Simulation summary

DFT-r2SCAN run on W-Ni metallic glass (20 at.% Ni, balance W) (remark: a learned potential made the glass; some cells are partly ordered) finished: harmonic heat capacity (100 K) = 0.108 J/(g K), harmonic heat capacity (150 K) = 0.131 J/(g K), harmonic heat capacity (200 K) = 0.141 J/(g K), harmonic heat capacity (250 K) = 0.146 J/(g K), harmonic heat capacity (300 K) = 0.150 J/(g K), harmonic heat capacity (400 K) = 0.153 J/(g K)
r2SCAN+rVV10 run on a-O-La-Si (18.2 at.% La and 18.2 at.% Si, balance O) (remark: a learned potential made the glass; this method failed its lab check; its conductivities tend to be low) finished: Allen-Feldman thermal conductivity at 300 K = 0.617 W/(m K), thermal diffusivity at 300 K = 0.304 mm²/s
r2SCAN+rVV10 run on a-As0.28Sb0.36Se0.36 (remark: a learned potential made the glass) finished: harmonic heat capacity (100 K) = 0.201 J/(g K), harmonic heat capacity (150 K) = 0.232 J/(g K), harmonic heat capacity (200 K) = 0.246 J/(g K), harmonic heat capacity (250 K) = 0.253 J/(g K), harmonic heat capacity (300 K) = 0.257 J/(g K), harmonic heat capacity (400 K) = 0.262 J/(g K)
r2SCAN+rVV10 run on a-Ge0.35Te0.29Se0.36 (remark: a learned potential made the glass) finished: harmonic heat capacity (500 K) = 0.270 J/(g K), harmonic heat capacity (600 K) = 0.271 J/(g K)